Simulation summary

1. amorphous InGaZnO4 cooled from the melt at 270 K/ps, Zn atom (bonded to 4 O; to 5 O without the defect; 2.21 Å from the defect) at interstitial H (charge -1; as a hydroxyl; nearest metals Zn at 2.2 Å, Zn at 2.3 Å, In at 2.5 Å, In at 2.6 Å and In at 2.7 Å): r2SCAN (remark: not checked against measurements; a learned potential made the glass; metals trap two of the electrons, and in HSE06 such forms are almost never as stable as charge +1; includes a lasting rearrangement of the glass; without the cell's charged background, about 0.2 eV higher per unit of positive charge; with the core hole its sign may differ) initial-state Zn 1s binding-energy shift (relative to its element's mean in the defect-free film) 0.14 eV, initial-state Zn 1s binding-energy shift (relative to the same atom without the defect) 0.20 eV